We ran HSE12 on a nickel-on-copper substitution (Ni_Cu) (site 2 of 4) in Ca3Cu4Sr (space group P3m1, #156) (1 in 16) and found that its electronic density of states near the Fermi level (within about 0.4 eV) is 0.471 states/eV per atom.
When the (100) surface plane of AlBiO6Sr2 (space group I4/m, #87) (11.1 Å film) is calculated with r2SCAN+rVV10, the conduction band minimum below the vacuum level is 5.6 eV.